{"compound": "orthorhombic AgInS2", "space_group": "Ama2", "method": "AM05", "remark": "doubtful: it includes the strain energy of another functional's geometry", "formation energy [eV per atom]": -0.36}
{"compound": "trigonal Hg3Zn5S6Se2", "space_group": "P3m1", "method": "optPBE-vdW", "volume [Å³ per atom]": 23.7}